crystal & system & theory & remark & TS distance between the In and N atoms that become bonded [angstrom] & TS distance between the In and H atoms that become bonded [angstrom] & d(N–H) at the TS (bond cleaved) [angstrom] & lower bound on the TS imaginary frequency [cm⁻¹] \\
\hline
H-precovered GaN(0001), reaction site excepted & reaction InCH3(g) + NH2* → NH(InH(CH3))* (insertion in a surface bond) at a surface Ga atom, H on three top atoms in four, a neighbouring Ga bears H, 1.05 nm² cell & r²SCAN+rVV10 & the surface rearranged as it relaxed & 2.15 & 1.90 & 1.60 & 1357 \\